Simulation summary

elementary step HCOOH* → CHOH* + O* on Mo(321) precovered with 2.4 cyclopentadienyl groups per nm², surface cell area 1.67 nm² by rev-vdW-DF2 (remark: not checked against measurements; the layer has a lower arrangement that the search missed) => reaction energy (each species adsorbed separately) -1.15 eV
fluorinated ZnO(10-10) (wurtzite) with F at 11.9 per nm², O atom (bonded to H and C, and to Zn of the surface; donating an H bond to F) of intact adsorbed iPrOH, adsorption density 0.75 nm⁻² by PBEsol ΔSCF on r2SCAN+rVV10 geometries (remark: not checked against measurements; the surface is metastable, as it has a lower form; a bond of the surface opens) => core-level O 1s binding-energy shift (relative to O bonded to H and C in gaseous iPrOH) 1.08 eV
reaction Rh(C2H4)2(acac)* → Rh(C2H4)(acac)* + C2H4* on Rh(211) precovered with 5.6 CH3 per nm², 1.78 nm² cell, acac: acetylacetonate by rev-vdW-DF2 (remark: this method missed its lab check on clean surfaces' barriers; DFT didn't follow the whole path) => activation barrier from the adsorbed reactant 0.33 eV, energy of the transition state relative to the gas-phase reactant -0.61 eV
TaN (space group #189), He trapped at a vacancy of Ta, He at V_Ta, lowest-energy of the inequivalent Ta sites, CN = 6 N + 2 Ta, E_f of V_Ta included, μ_He from He gas, μ_Ta from pure Ta by RPBE on rescaled r2SCAN geometries (remark: not checked against measurements) => solution energy (without zero-point energy) 3.61 eV, solution energy (with zero-point energy from r2SCAN) 3.71 eV
gaseous ZrCl(OH)2, name: chlorodihydroxozirconium by G0W0@ωB97X-D3(BJ)//ωB97X-D3(BJ) (remark: not checked against measurements) => binding energy of occupied level 7 (counted from the highest, with levels of like energy grouped) 12.9 eV, binding energy of occupied level 8 (counted from the highest, with levels of like energy grouped) 16.8 eV, binding energy of occupied level 9 (counted from the highest, with levels of like energy grouped) 17.4 eV, binding energy of occupied level 10 (counted from the highest, with levels of like energy grouped) 23.8 eV, binding energy of occupied level 11 (counted from the highest, with levels of like energy grouped) 30.2 eV, binding energy of occupied level 12 (counted from the highest, with levels of like energy grouped) 36.6 eV
third transition state in the aqueous cleavage of the In-O bond of In(OH)2(H2O)-OSi(OH)3 (a cluster model of a silicate of In) by H3PO4, 3 further explicit waters, etchant at 1 mol/L, a path on which the metal first binds the new group; at this point: In-O breaks by ωB97M-V/SMD//B3LYP-D4 => In-O Wiberg bond order (bond to the leaving group) 0.16, intrinsic atomic orbital charge on the central In 1.56 e, intrinsic atomic orbital charge on the leaving O -0.90 e
bixbyite In2O3, Tc at the In position (TcIn), charge +3, spin 1/2, on the In site with 6 O at a mean 2.19 Å, about C2 symmetry, nucleus: O with 1 Tc at 1.78 Å and 1 In at 2.40 Å, 1.78 Å from the atom with the most spin, mean of 2 alike by DD-PBE0 on HSE06 geometries => isotropic ¹⁷O hyperfine coupling a 0.82 MHz, axial ¹⁷O hyperfine coupling b (A∥ = a + 2b) -5.38 MHz, net spin on the atom (in its Voronoi cell) -0.008 electrons
InP (space group F-43m), recoiling In atom, bonded to 4 P, 144-atom cell at 0 K, kicked along [0.27 -0.77 1], 48° from pointing at a bonded neighbour, on a line that passes 1.0 Å from the In atom 4.0 Å ahead by r2SCAN molecular dynamics (remark: not checked against measurements) => threshold displacement energy (for any lasting damage) 15.0 eV, threshold displacement energy (for a Frenkel pair, not necessarily of the struck atom) 15.0 eV
diamond-cubic Ge, H-C pair (H_i–C_Ge), at the measured lattice, charge 0, spin 1/2, about C3v symmetry, nucleus: Ge with 1 H at 2.17 Å and 3 Ge at 2.41 to 2.42 Å, with the most spin by PBEsol on HSE06 geometries => net spin on the atom (in its Voronoi cell) 0.324 electrons
hexagonal La2O3 (space group #164), F at the O position (FO), 6-fold La-coordinated O site, mean distance 2.73 Å, total magnetic moment 1 μB for q = 0 and 0 μB for q = -1, metastable configuration for q = -1 by r²SCAN (remark: one charge would lose its carrier to a band; from an extrapolated curve; such values missed their lab check) => relaxation energy (charge -1, from the geometry of charge 0) 0.40 eV, Huang Rhys factor (charge -1, from the geometry of charge 0) 9.7
luzonite Ga3AlAs4, Cr at the Al position (CrAl), chemically ordered alloy by DD-RSH-CAM (remark: less sure for a partly filled d or f shell; this method missed its lab check) => transition level above valence band (0/-1) 0.52 eV, transition level below conduction band (0/-1) 1.37 eV
gas-phase fragmentation of precursor ion Cr(CO)5(N2)⁺ to product ion Cr(CO)4(N2)⁺ and neutral CO by ωB97M-V//ωB97X-D3(BJ) (remark: not checked against measurements; far from the other functionals; the double hybrid and the other functionals disagree; a ground state's spin is unsure) => dissociation energy at 0 K 1.02 eV
wurtzite AlN (space group #186), vacancy-Ge pair (VAl–GeAl), charge +1, spin 3/2, about Cs symmetry, nucleus: Al with 4 N at 1.87 to 1.90 Å, 3.18 Å from the atom with the most spin, mean of 2 alike by HSE06 (remark: the isotropic part lacks core polarization) => principal ²⁷Al hyperfine value (smallest in size) -8.91 MHz, principal ²⁷Al hyperfine value (middle in size) -9.68 MHz, principal ²⁷Al hyperfine value (largest in size) -10.0 MHz
reaction Ru(EtCp)(dmpd)* → Ru(EtCp)* + dmpd* on Ru(0001) precovered with 3.8 NH per nm², 1.59 nm² cell, dmpd: 2,4-dimethylpentadienyl by harmonic transition-state theory on RPBE//rev-vdW-DF2 (remark: the barrier may be too high, as the path starts above the reactants' lowest state; the path may rise further; only an estimate, as no saddle converged; may be too fast, as any rise to the separated fragments isn't counted) => log10 of the reaction probability per collision from the gas (300 °C, if the layer doesn't block it) -35.5
adsorbed C2 on CoAl(110) (mixed Al/Co termination, I precoverage 3.3 nm⁻²), surface cell area 0.91 nm² by RPBE//rev-vdW-DF2 (remark: the same calculation in rev-vdW-DF2 missed its lab check on clean surfaces; the program warned about an electronic state) => change in adsorption energy from the clean surface (positive if weaker) -0.10 eV
hydroxylated β-Ga2O3(010) surface (5.8 terminal OH nm⁻², 5.8 bridging OH nm⁻²), reaction O-Sn(tBu)(NMe2)2* + H2O → O-Sn(tBu)(NMe2)(OH)* + HNMe2 (co-reactant's ligand exchange; following O-H* + Sn(tBu)(NMe2)3 → O-Sn(tBu)(NMe2)2* + HNMe2; the grafted Sn is bonded to one O and one OH of the surface), 1.37 nm² surface cell by HSE06-D3(BJ)//r2SCAN+rVV10 (remark: not checked against measurements) => adsorption energy before reaction (negative if bound) -0.73 eV, reaction energy (from the separated reactants to the separated products) 0.20 eV, reaction energy (from the separated reactants to the separated products, at the best site found) -0.53 eV, reaction energy (from the separated reactants to the adsorbed products, before desorption) -0.09 eV, desorption energy of the gaseous product 0.29 eV
CoTi (space group Pm-3m), neutral Co vacancy, removed Co referred to the pure element by RPBE on rescaled r2SCAN geometries (remark: not checked against measurements; run without spin, though r2SCAN and PBEsol would make the crystal ferromagnetic) => formation energy 1.0 eV
reactant complex (RC) of the protolysis Rh(NH2)2Cl(g) + NH3(g) → Rh(NH2)3(g) + HCl(g), spin multiplicity 1 by ωB97X-D3(BJ) => H-Cl distance (bond that the reaction forms) 2.63 Å, H-Cl Mayer bond order (bond that the reaction forms) 0.03
C (space group Fd-3m), B on C's site next to S on C's site, charge 0, spin 1/2, about Cs symmetry, nucleus: S with 3 C at 1.70 to 1.76 Å and 1 B at 1.72 Å, part of the defect and with the most spin by PBEsol on HSE06 geometries (remark: the isotropic part lacks core polarization) => isotropic ³³S hyperfine coupling a 68.6 MHz, axial ³³S hyperfine coupling b (A∥ = a + 2b) 23.6 MHz
hexagonal GaN, F-Mn pair (F_i–Mn_Ga), net charge 0, electron spin 3/2, roughly Cs local symmetry by DD-PBE0 on HSE06 geometries => net spin on all the F atoms 0.01 electrons, net spin on all the Ga atoms 0.08 electrons, net spin on all the Mn atoms 3.14 electrons, net spin on all the N atoms -0.23 electrons
interstitial hydrogen close to the interface between pseudomorphic In0.5Ga0.5As and InP(001), distance 3.4 Å into InP from interface 1, bonding: 1 P at q = +1, 1 In at q = -1 by TASK (remark: one site in one model; its depth differs with its charge; the same calculation in HSE06 missed its lab check) => effective correlation energy U (charge 0) -0.72 eV
an N dangling bond (backed by two Si and one Ga) near the interface of Si3N4 on the polar faces of Al0.25Ga0.75N, 1.5 Å into the amorphous Si3N4 from interface 1, the metal face, (0001), of Al0.25Ga0.75N against Si3N4, total charge 0, reaction: N-H → bare N + H on a nearby anion by HISS (remark: one path at one site in one model; not checked against measurements) => forward barrier 0.47 eV, reverse barrier 0.37 eV, reaction energy (final less initial state) 0.11 eV
Si4O5N2/Si(001) stack, Si atom (bonded to 4 Si at 2.34 to 2.37 Å; 2.6 Å from the defect's centre; 7.5 Å into the Si from the other interface) at interstitial H (charge -1; 7.9 Å into the Si from the interface) in a stack by HSE06 (remark: one small model of the interface) => intrinsic-atomic-orbital (IAO) charge of Si (ground state) -0.02 e
Au_4 cluster on α-cristobalite SiO2(101) (2.4 OSiMe3/nm², 2.4 OH/nm²), lowest-energy structure lying parallel to the surface by r2SCAN+rVV10 (remark: may include a change of the surface itself; an atom lies within the surface; the flat form isn't level) => shortest Au-Au distance within the cluster 2.52 Å, shortest distance to a surface H atom 2.03 Å, net Bader charge on the cluster -0.08 e, net Hirshfeld spin moment on the cluster 0.0 μB, adhesion energy against the free cluster frozen in this shape (positive if bound) 2.27 eV
gas-phase proton-transfer reaction Nb(CH3)3Cl2 + N2H4 → Nb(NH2NH)(CH3)2Cl2 + CH4 by PW6B95-D3(BJ)//ωB97X-D3(BJ) (remark: the same calculation in ωB97M-V missed its lab check on transition metals' reaction enthalpies) => reaction enthalpy at 298 K -163.2 kJ/mol
amorphous InGaZnO4 with 6.9 OH/nm², band of the skeletal bend at Si bonded to four O (mixed with the skeletal bend at O bonded to C and Si; the lower in wavenumber of 2 such; 5 modes per cell) at the reacting site after the step O-H* + Si(OEt)4 → O-Si(OEt)3* + EtOH, cell area 1.2 nm² by PBEsol (remark: not checked against measurements; one small patch, and a learned potential made the glass; the product may have lower forms; less sure, as it couples to atoms that were held) => infrared intensity (per cell, field normal to the surface) 11 km/mol
amorphous GaZnO_x (Ga/Zn = 1/2), Zn atom (bonded to 3 O; to 4 O without the defect; 2.80 Å from the defect) at an O vacancy holding two H (charge +2; as one H on metal and a hydroxyl; the missing O was bonded to 1 Ga and 3 Zn; nearest metals Ga at 1.7 Å, Zn at 2.3 Å, Zn at 2.8 Å, Zn at 3.0 Å and Zn at 3.4 Å) by r²SCAN (remark: not checked against measurements; a learned potential made the glass; without the cell's charged background, about 0.2 eV higher per unit of positive charge; with the core hole its sign may differ) => initial-state Zn 1s binding-energy shift (relative to its element's mean in the defect-free film) 0.85 eV, initial-state Zn 1s binding-energy shift (relative to the same atom without the defect) 0.87 eV
Mo at the coincidence heterointerface of Rh(111) on Si-terminated 3C-SiC(111), solute on an Rh site 1.0 Å from the interface, one per 0.75 nm², 4:3 cell match, 30° rotation, SiC strain 0.7% and 0.7% by r²SCAN (remark: not checked against measurements; an idealized interface, with no sites tried inside the SiC) => segregation energy from a substitutional site in bulk Rh (negative if bound) 0.22 eV
zinc-blende GaSb (space group F-43m), Ga on Sb's site, in its lowest form at each charge by HSE06 (remark: the spin is unsure; not checked against measurements) => lowest principal value of the elastic dipole (positive if it expands the crystal) (charge 0) -4.6 eV, middle principal value of the elastic dipole (positive if it expands the crystal) (charge 0) 2.0 eV, highest principal value of the elastic dipole (positive if it expands the crystal) (charge 0) 2.0 eV
o-ZrO2 (Pca21) with 6.25 cation % Al filled layer by layer into adjacent cation planes stacked along [001] and compensating vacancies at 1.56% of the O positions, no applied stress, Zr30Al2O63 supercell, polarity inversion in 32 f.u. via the lowest-energy unconstrained route found by r²SCAN (remark: not checked against measurements) => switching barrier 25.2 meV per formula unit
pre-reaction complex of the gas-phase ligand exchange Hf(CH3)I3 + Al(CH3)3 → Hf(CH3)2I2 + Al(CH3)2I, spin multiplicity 1 by r2SCAN-D4//ωB97X-D3(BJ) (remark: not checked against measurements) => enthalpy at 298 K relative to the separated reactants -70.2 kJ/mol
one Se atom on free-standing graphene with a four-atom hole (one C and its three neighbours) by rev-vdW-DF2 on r2SCAN+rVV10 geometries (remark: r2SCAN+rVV10 missed the one such barrier measured; bonds of the sheet break open; partly strain, at r2SCAN+rVV10's lattice constant) => energy relative to the free atom (at the transition state for passing through) -3.00 eV